When ordered Zn$_{0.875}$Hg$_{0.125}$Se$_{0.25}$Te$_{0.5}$S$_{0.25}$ [P1, No. 1] is calculated with HSE06 (remark: doubtful: it includes the strain energy of another functional's geometry), the mixing enthalpy with respect to Cm Zn$_{4}$SeTe$_{2}$S and Cm Hg$_{4}$SeTe$_{2}$S is 1.004 meV atom⁻¹.